Within HSE06 ΔSCF on r2SCAN geometries, a nearest-neighbor Ga_Hf–Sr_Hf pair in ordered Hf0.5Zr0.5O2 (Pc, no. 7) (polar orthorhombic phase, Hf and Zr in alternate (001) planes, charge -3, atom: Ga with 5 O at 1.89 to 2.28 Å, part of the defect) (remark: such values missed their lab check, which had only other elements) is found to have a Ga 2p XPS chemical shift vs. Ga on the Hf site (q = -1) of -0.27 eV. Within HSE06 ΔSCF, a Ga atom (bonded to 1 O at 1.93 Å and 3 N at 1.94 to 1.95 Å; bonded to the added O; 1.6 Å into the Al0.25Ga0.75N from the interface at the N face (000-1) of Al0.25Ga0.75N) at an N dangling bond (backed by three Ga) with O in place of the N (charge 0; 1.2 Å into the Al0.25Ga0.75N from the interface at the N face (000-1) of Al0.25Ga0.75N) in a stack of Al2O3/Al0.25Ga0.75N(0001) (remark: atoms' shifts narrowly missed their lab check; one small model of the interface; the glass has partly ordered) is found to have a Ga 2p binding energy shift with respect to the same atom without the defect of 0.19 eV. Within r2SCAN ΔSCF, a Ga atom (neighbours O at 1.83, 1.94, 1.98 and 2.20 Å; H at 1.55 Å; nearest metal Ga at 3.00 Å; 1.55 Å from the defect) at interstitial H (charge -1; as H on metal; nearest metals Ga at 1.5 Å, Ga at 2.4 Å, Ga at 2.6 Å, Ga at 3.0 Å and Ga at 3.1 Å) in non-crystalline Ga-Zn oxide of metal composition Ga:Zn = 5:1 (remark: not checked against measurements; a learned potential made the glass; usually not the lowest form at this charge; without the cell's charged background, about 0.2 eV higher per unit of positive charge) is found to have an E_B(Ga 2p) − ⟨E_B(Ga 2p, defect-free film)⟩ of -0.73 eV. Within r2SCAN ΔSCF, the point defect Ta_Ga in zincblende gallium monoarsenide (charge +2, atom: Ga with 4 As at 2.44 to 2.53 Å, 4.1 Å from the defect) (remark: such values missed their lab check, which had only other elements; one k-point can split like atoms by about 0.3 eV) is found to have a Ga 2p binding energy shift with respect to the pristine bulk of 0.50 eV, an initial-state contribution to the Ga 2p core-level shift relative to the perfect crystal of 0.53 eV and a final-state contribution to the Ga 2p core-level shift relative to the perfect crystal of -0.03 eV.